Simulation summary

| formula | symmetry | functional | result |
|---|---|---|---|
| BaCaHg2Al2 | P-3m1 | GGA-PBEsol | second-order elastic constant C33 68.50 GPa; second-order elastic constant C44 24.08 GPa; ν_H 0.222; polycrystalline longitudinal sound velocity 3.665 km s⁻¹; transverse acoustic velocity v_T in polycrystalline form 2.191 km s⁻¹; θ_D from the mean sound velocity 243.6 K |
| Nb3 Ta2 Ti1 | R-3m | GGA-PBEsol | second-order elastic constant C33 232.1 GPa; second-order elastic constant C44 51.35 GPa; ν_H 0.362; polycrystalline longitudinal sound velocity 4.864 km s⁻¹; transverse acoustic velocity v_T in polycrystalline form 2.260 km s⁻¹; θ_D from the mean sound velocity 290.9 K |
| In1 La3 O1 | P4/mmm | GGA-PBEsol | second-order elastic constant C33 97.25 GPa; second-order elastic constant C44 40.30 GPa; direction-averaged ω_p 4.444 eV; ħω_p,ab 4.855 eV; Drude plasma energy ħω_p along the c axis 3.480 eV; bulk resistivity × MFP, directional mean 12.82 10⁻¹⁶ Ω m² |
| Ba1 Sr2 Te3 | P-3m1 | r²SCAN | second-order elastic constant C33 53.41 GPa; second-order elastic constant C44 27.59 GPa; ν_H 0.244; polycrystalline longitudinal sound velocity 3.548 km s⁻¹; transverse acoustic velocity v_T in polycrystalline form 2.064 km s⁻¹; θ_D from the mean sound velocity 199.7 K |
| B1 C1 Cs1 | P-6m2 | r²SCAN | second-order elastic constant C33 203.2 GPa; second-order elastic constant C44 39.33 GPa; ν_H 0.217; polycrystalline longitudinal sound velocity 6.060 km s⁻¹; transverse acoustic velocity v_T in polycrystalline form 3.643 km s⁻¹; θ_D from the mean sound velocity 484.2 K |
| ordered Cs0.75K0.25HS | R3m | GGA-PBEsol | second-order elastic constant C33 11.31 GPa; second-order elastic constant C44 8.03 GPa; maximum phonon frequency at Γ (simulation cell) 2572 cm⁻¹; mixing energy relative to KHS and CsHS in the R3m structure 14.46 meV/atom; ν_H 0.372; polycrystalline longitudinal sound velocity 2.427 km s⁻¹ |
| Ba1 Ca2 Ir1 La1 | P4/mmm | GGA-PBEsol | second-order elastic constant C33 103.4 GPa; second-order elastic constant C44 16.00 GPa; direction-averaged ω_p 2.923 eV; ħω_p,ab 3.028 eV; Drude plasma energy ħω_p along the c axis 2.700 eV; bulk resistivity × MFP, directional mean 23.04 10⁻¹⁶ Ω m² |
| Pd2Cu2Zn | I4/mmm | HSE | second-order elastic constant C33 160.6 GPa; second-order elastic constant C44 85.16 GPa; ν_H 0.343; polycrystalline longitudinal sound velocity 4.582 km s⁻¹; transverse acoustic velocity v_T in polycrystalline form 2.238 km s⁻¹; θ_D from the mean sound velocity 314.8 K |
| ordered Hf2Ga0.5Al0.5N | P-6m2 | GGA-PBEsol | second-order elastic constant C33 269.7 GPa; second-order elastic constant C44 126.6 GPa; ν_H 0.230; polycrystalline longitudinal sound velocity 5.251 km s⁻¹; transverse acoustic velocity v_T in polycrystalline form 3.111 km s⁻¹; θ_D from the mean sound velocity 413.5 K |
| Al2 Ti1 W2 | P4/mbm | GGA-PBEsol | second-order elastic constant C33 317.1 GPa; second-order elastic constant C44 143.3 GPa; ν_H 0.244; polycrystalline longitudinal sound velocity 5.842 km s⁻¹; transverse acoustic velocity v_T in polycrystalline form 3.397 km s⁻¹; θ_D from the mean sound velocity 452.8 K |
| ordered SnSSe0.5Te0.5 | P3m1 | rVV10 | second-order elastic constant C33 32.44 GPa; second-order elastic constant C44 7.71 GPa; ν_H 0.327 |
| La1 N1 Pt1 Si1 | P4/nmm | GGA-PBEsol | second-order elastic constant C33 326.4 GPa; second-order elastic constant C44 79.36 GPa; ν_H 0.306; polycrystalline longitudinal sound velocity 5.151 km s⁻¹; transverse acoustic velocity v_T in polycrystalline form 2.721 km s⁻¹; θ_D from the mean sound velocity 356.6 K |
| Ag1 Hf3 | P4/mmm | HSE12s | second-order elastic constant C33 153.2 GPa; second-order elastic constant C44 69.37 GPa; ν_H 0.274; polycrystalline longitudinal sound velocity 3.824 km s⁻¹; transverse acoustic velocity v_T in polycrystalline form 2.135 km s⁻¹; θ_D from the mean sound velocity 254.8 K |
| Ag1 Ba1 Sr1 Zn1 | R3m | GGA-PBEsol | second-order elastic constant C33 20.14 GPa; second-order elastic constant C44 6.55 GPa; direction-averaged ω_p 3.640 eV; ħω_p,ab 3.845 eV; Drude plasma energy ħω_p along the c axis 3.193 eV; bulk resistivity × MFP, directional mean 18.36 10⁻¹⁶ Ω m² |
| Sn1 Zr2 | I4/mcm | HISS | second-order elastic constant C33 242.3 GPa; second-order elastic constant C44 92.16 GPa; ν_H 0.234; polycrystalline longitudinal sound velocity 5.490 km s⁻¹; transverse acoustic velocity v_T in polycrystalline form 3.235 km s⁻¹; θ_D from the mean sound velocity 377.4 K |
| LaRuIrP2 | I-4m2 | HSE | second-order elastic constant C33 154.8 GPa; second-order elastic constant C44 26.40 GPa; ν_H 0.307; polycrystalline longitudinal sound velocity 4.889 km s⁻¹; transverse acoustic velocity v_T in polycrystalline form 2.579 km s⁻¹; θ_D from the mean sound velocity 329.5 K |